With GGA-PBEsol, we obtain for V_Mg× (next to 4 S) in Mg₂Cd₂S₃Se (Cm, No. 8) (calculated in a cell of 32 atoms) (remark: doubtful: the moment doesn't fit the electron count, so bands are partly filled on this k-mesh) a calculated widest gap near the Fermi level of 1.673 eV and a calculated gap between filled and empty levels of 0.000 eV.
Calculations on V substituting for Al in Pt3Al (P4/mbm) (1 in 8) with GGA-PBEsol yield a lattice constant a of 5.471 Å, a lattice constant c of 7.765 Å, a mean distance from the doped site to its 10 nearest neighbours of 2.693 Å and a change in volume per atom of -0.209 %.
Calculations on the (100) surface of AcHO₂ (P2₁/m, No. 11) (d_slab = 13.0 Å) with HSEsol yield an ionization energy of 5.3 eV.
With HSE06 hybrid DFT, we obtain for the (11-20) surface of WMoAl2N4 (P3m1) (4.5 Å film) (remark: doubtful: it includes the strain energy of another functional's geometry) a surface energy of 1.7 J/m2.
Calculations on RuWO₅ (Pmma, No. 51) with GGA-PBEsol yield a density of states within about 0.4 eV of the Fermi level of 0.259 states/eV per atom.
With r2SCAN+rVV10, we obtain for As_S (site 2 of 2) in In₂Ga₂SSe₃ (P1, No. 1) (1 of 4 replaced) (remark: doubtful: the moment doesn't fit the electron count, so bands are partly filled on this k-mesh) a net spin moment of the cell of 0.777 μB and a largest spin moment on one atom of 0.146 μB.
Calculations on a nanosheet of W₂S₃Te (P2/m, No. 10) (2-layer) with r2SCAN+D3(BJ)-ATM+SOC (remark: doubtful) yield a hole mass (harmonic mean over directions) of 1.646 m_e.
With GGA-PBEsol, we obtain for Th-site Ba in Rh₄ThB₄ (No. 137) (1 in 4) a density of states within about 0.4 eV of the Fermi level of 0.442 states/eV per atom.
Calculations on Inᵢ× in CsYIn₂Br₆ (R3, No. 146) (calculated in a cell of 30 atoms) with r2SCAN meta-GGA yield a largest shift of a host atom of 1.074 Å.
Calculations on Ga_In in HfPdIn₂ (P4/mmm, No. 123) (1 of 16 replaced) with r2SCAN meta-GGA yield a lattice constant a of 3.183 Å, a lattice constant c of 7.575 Å, a mean distance from the doped site to its 13 nearest neighbours of 3.010 Å and a change in volume per atom of -0.964 %.
With GGA-PBEsol, we obtain for Nb4CoRu3Al2 (C2) (remark: doubtful: the cell and its end members may not have kept one structure) an energy of mixing from Nb2Co2Al and Nb2Ru2Al in the Immm structure of 7.810 meV/atom.
Calculations on SrCaAg (C2/m) with r2SCAN+D3(BJ) yield a calculated band gap of 0.0 eV.